Computed values

| crystal | symmetry | case | theory | remark | V/N [Å3/atom] |
|---|---|---|---|---|---|
| CoFe<sub>6</sub> | R-3m | - | EAM (force field) | - | 12 |
| Au<sub>4</sub>In<sub>3</sub>Sb<sub>3</sub> | P3m1 | under biaxial strain of +1% in the (0001) plane | r2SCAN | - | 24 |
| HfV2SnS8 | P2/m | spins alternating (001) planes | rVV10 | - | 21 |
| NiPt<sub>6</sub>In | P4/mmm | under biaxial strain of +1% in the (100) plane | PBEsol | - | 15 |
| Sr<sub>2</sub>PtCoSi<sub>2</sub> | P-4m2 | - | OFR2 | - | 23 |
| RuGa2 | Fddd | - | HSE06 | - | 14 |
| IrAgCu<sub>2</sub>Al<sub>4</sub> | P3m1 | - | PBEsol | - | 15 |
| Fe<sub>3</sub>Ir | P6<sub>3</sub>/mmc | under biaxial strain of +3% in the (0001) plane | PBEsol | - | 11 |
| MnFe<sub>3</sub>Co<sub>2</sub>Ni<sub>4</sub> | Pmm2 | - | PBEsol | doubtful | 11 |
| C7H5BrO2 | P21 | - | rVV10 | - | 11 |
| ordered Sn<sub>0.5</sub>Si<sub>0.375</sub>Ge<sub>0.125</sub> | P3m1 | under biaxial strain of -1.5% in the (0001) plane | PET-OMAD-S (machine-learned potential) | - | 27 |
| Na<sub>2</sub>BePbP<sub>2</sub> | P3m1 | - | HSE06 | - | 22 |